Simulation summary

Calculations on Lu2Zn17 (R-3m) (r2SCAN structure) with PBEsol yield a Sharvin conductance per unit area through the (0001) plane of 0.407 ×10¹⁵ S/m², a Sharvin conductance per unit area through the (101̄0) plane of 0.395 ×10¹⁵ S/m², a Sharvin conductance per unit area through the (112̄0) plane of 0.391 ×10¹⁵ S/m² and a Sharvin conductance per unit area through the (101̄1) plane of 0.403 ×10¹⁵ S/m².
Calculations on Mg4Rh7P6 (Im-3m) (r2SCAN structure) with r2SCAN + spin-orbit coupling yield a Sharvin conductance per unit area through the (001) plane of 0.229 ×10¹⁵ S/m², a Sharvin conductance per unit area through the (110) plane of 0.245 ×10¹⁵ S/m² and a Sharvin conductance per unit area through the (111) plane of 0.256 ×10¹⁵ S/m².
Calculations on CaPtIn2 (Cmcm) (r2SCAN structure, axes a < c < b) with HSE06 yield a Sharvin conductance per unit area through the (001) plane of 0.567 ×10¹⁵ S/m², a Sharvin conductance per unit area through the (100) plane of 0.500 ×10¹⁵ S/m², a Sharvin conductance per unit area through the (010) plane of 0.369 ×10¹⁵ S/m², a Sharvin conductance per unit area through the (110) plane of 0.487 ×10¹⁵ S/m², a Sharvin conductance per unit area through the (101) plane of 0.510 ×10¹⁵ S/m² and a Sharvin conductance per unit area through the (011) plane of 0.528 ×10¹⁵ S/m².
With TASK, we obtain for L21 Cu₂HfAl (remark: not checked against measurements) a Sharvin conductance per unit area through the (001) plane of 0.584 ×10¹⁵ S/m², a Sharvin conductance per unit area through the (110) plane of 0.625 ×10¹⁵ S/m², a Sharvin conductance per unit area through the (111) plane of 0.671 ×10¹⁵ S/m² and an average Sharvin conductance per unit area over all plane orientations of 0.632 ×10¹⁵ S/m².
Calculations on A15 Nb₃Al (crystal structure from r2SCAN) with PBEsol (remark: the lattice has imaginary phonons at 295 K in one or more functionals) yield a Sharvin conductance per unit area through the (001) plane of 0.949 ×10¹⁵ S/m², a Sharvin conductance per unit area through the (110) plane of 0.996 ×10¹⁵ S/m² and a Sharvin conductance per unit area through the (111) plane of 1.01 ×10¹⁵ S/m².
Calculations on Hf₃Al₃C₅ (P6₃/mmc) (crystal structure from r2SCAN) with LAK yield a Sharvin conductance per unit area through the (0001) plane of 0.0322 ×10¹⁵ S/m², a Sharvin conductance per unit area through the (101̄0) plane of 0.287 ×10¹⁵ S/m², a Sharvin conductance per unit area through the (112̄0) plane of 0.286 ×10¹⁵ S/m² and a Sharvin conductance per unit area through the (101̄1) plane of 0.285 ×10¹⁵ S/m².
Calculations on YNi₄Si (Cmmm) (a < b setting) with TASK (remark: not checked against measurements) yield a Sharvin conductance per unit area through the (001) plane of 0.676 ×10¹⁵ S/m², a Sharvin conductance per unit area through the (100) plane of 0.582 ×10¹⁵ S/m², a Sharvin conductance per unit area through the (010) plane of 0.724 ×10¹⁵ S/m², a Sharvin conductance per unit area through the (110) plane of 0.610 ×10¹⁵ S/m², a Sharvin conductance per unit area through the (101) plane of 0.645 ×10¹⁵ S/m² and a Sharvin conductance per unit area through the (011) plane of 0.715 ×10¹⁵ S/m².
Calculations on ScGe (Cmcm) (r2SCAN structure, axes c < a < b) with r2SCAN yield a Sharvin conductance per unit area through the (111) plane of 0.563 ×10¹⁵ S/m².
With r2SCAN, we obtain for NbPtSi (Pnma) (crystal structure from r2SCAN, cell edges b, a, c in order of increasing length) a Sharvin conductance per unit area through the (111) plane of 0.380 ×10¹⁵ S/m².
Calculations on Rh5Ga2As (Pbam) (r2SCAN structure, axes c < a < b) with LAK yield a Sharvin conductance per unit area through the (001) plane of 0.484 ×10¹⁵ S/m², a Sharvin conductance per unit area through the (100) plane of 0.413 ×10¹⁵ S/m², a Sharvin conductance per unit area through the (010) plane of 0.376 ×10¹⁵ S/m², a Sharvin conductance per unit area through the (110) plane of 0.404 ×10¹⁵ S/m², a Sharvin conductance per unit area through the (101) plane of 0.450 ×10¹⁵ S/m² and a Sharvin conductance per unit area through the (011) plane of 0.470 ×10¹⁵ S/m².
With r2SCAN, we obtain for CaSn (Cmcm) (r2SCAN-optimized geometry with lattice parameters c < a < b) a Sharvin conductance per unit area through the (001) plane of 0.274 ×10¹⁵ S/m², a Sharvin conductance per unit area through the (100) plane of 0.228 ×10¹⁵ S/m², a Sharvin conductance per unit area through the (010) plane of 0.180 ×10¹⁵ S/m², a Sharvin conductance per unit area through the (110) plane of 0.232 ×10¹⁵ S/m², a Sharvin conductance per unit area through the (101) plane of 0.266 ×10¹⁵ S/m² and a Sharvin conductance per unit area through the (011) plane of 0.263 ×10¹⁵ S/m².
Calculations on rutile NbO₂ (crystal structure from r2SCAN) with PBEsol (remark: the lattice has imaginary phonons at 295 K in one or more functionals) yield a Sharvin conductance per unit area through the (001) plane of 0.973 ×10¹⁵ S/m², a Sharvin conductance per unit area through the (100) plane of 0.504 ×10¹⁵ S/m², a Sharvin conductance per unit area through the (110) plane of 0.466 ×10¹⁵ S/m², a Sharvin conductance per unit area through the (101) plane of 0.900 ×10¹⁵ S/m² and a Sharvin conductance per unit area through the (111) plane of 0.847 ×10¹⁵ S/m².